DFT results

According to HSE06, interstitial Pt in alpha-quartz SiO2 (space group P3221) (net spin 0 μB at charge 0 and 1 μB at charge -1) (remark: one charge is never the lowest (negative U); one vibration describes it poorly; from an extrapolated curve; such barriers missed their lab check, and real ones can be far lower) has an electron capture barrier from Marcus theory (initial charge state 0) of 0.06 eV and a hole capture barrier from Marcus theory (initial charge state -1) of 2.26 eV.
At the r2SCAN level, the nitrogen-on-oxygen substitutional defect in InGaZnO4 (amorphous, low density, 5.24 g/cm³) (charge +1, as N bonded to an O, with O bonded to Ga at 2.01 Å, Zn at 2.02 Å, and N bonded to Zn at 1.96 Å, In at 2.08 Å, In at 2.27 Å, Zn at 2.44 Å) (remark: a learned potential made the glass) shows a r(O–N) of 1.527 Å, a maximum harmonic wavenumber ν̃_max of the defect atoms, host held fixed of 777 cm-1, a Bader charge on that O atom of -0.86 e and a Bader charge on that N atom of -0.91 e.